We ran HSE06 hybrid DFT on substitutional As on the Ge site (As_Ge) in α-ThSi2-type LaGe2 (I4_1/amd, tetragonal) (1 in 20) and found that its substitution energy E_sub is -0.3 eV. We ran HSE06 hybrid DFT on substitutional Cu on the Pd site (Cu_Pd) (8-fold site) in BaPd5 (P6/mmm, hexagonal) (1 in 30) (remark: doubtful: it includes the strain energy of another functional's geometry) and found that its substitution energy E_sub is -0.1 eV. We ran DFT (PBEsol) on substitutional Mn on the Ti site (Mn_Ti) in MgTi2O4 (I4_1/amd, tetragonal) (1 in 8) (remark: doubtful) and found that its substitution energy E_sub is 2.9 eV. We ran DFT (PBEsol) on substitutional Hf on the Ti site (Hf_Ti) in Ti6N (C2/m, monoclinic) (1 in 24) and found that its substitution energy E_sub is 0.2 eV. We ran HSE06 hybrid DFT on substitutional Cd on the Sb site (Cd_Sb) (4-fold site) in La2Pd4AuSb3 (C222, orthorhombic) (1 in 9) and found that its substitution energy E_sub is 1.1 eV. We ran DFT (PBEsol) on substitutional Na on the Ni site (Na_Ni) in NiAl2O4 (I4_1/amd, tetragonal) (1 in 4) and found that its substitution energy E_sub is -1.8 eV. We ran MS-B86bl on substitutional Ru on the Ti site (Ru_Ti) in L12 TiPd3 (1 in 8) (remark: doubtful: it includes the strain energy of another functional's geometry) and found that its substitution energy E_sub is 3.7 eV. We ran PET-OMat-S (machine-learned potential) on substitutional Rh on the Cu site (Rh_Cu) in stannite-type Cu2HgSnSe4 (1 in 8) and found that its substitution energy E_sub is 1.2 eV. We ran r2SCAN meta-GGA on substitutional Si on the Sb site (Si_Sb) (6-fold site) in a sheet of Bi2Sb2S3Se3 (1 in 12) (remark: doubtful: it includes the strain energy of another functional's geometry) and found that its substitution energy E_sub is -0.3 eV. We ran r2SCAN meta-GGA on substitutional Mg on the Ti site (Mg_Ti) in baddeleyite-type TiO2 (1 in 8) (remark: doubtful) and found that its substitution energy E_sub is 6.4 eV. We ran HSE06 hybrid DFT on Al substituting for Pt in Ca2PtSi (R3m) (1 in 7) (remark: doubtful) and found that its substitution energy E_sub is 1.8 eV. When substitutional Ta on the Mo site (Ta_Mo) (site 4 of 4) in ordered MoGe0.75Si1.25 (P4mm, tetragonal) (1 in 16) is calculated with DFT-LDA (remark: doubtful: it includes the strain energy of another functional's geometry), the substitution energy E_sub is 0.2 eV. When S substituting for Te in PdTe2 (P-3m1) (1 in 36) is calculated with optB88-vdW (remark: doubtful: it includes the strain energy of another functional's geometry), the substitution energy E_sub is 0.0 eV. When substitutional Sb on the Bi site (Sb_Bi) in tetradymite (Bi2Te2S) (1 in 14) is calculated with SevenNet-0+D3(BJ) (machine-learned potential), the substitution energy E_sub is 0.3 eV. When substitutional Pt on the Ti site (Pt_Ti) in Tl2InTiCl6 (R-3, rhombohedral) (1 in 4) is calculated with r2SCAN meta-GGA, the substitution energy E_sub is 5.3 eV. We ran DFT-LDA on a substitutional Zr dopant (Zr_Au) in fcc Au (1 in 27) (remark: doubtful: it includes the strain energy of another functional's geometry) and found that its substitution energy E_sub is -1.6 eV.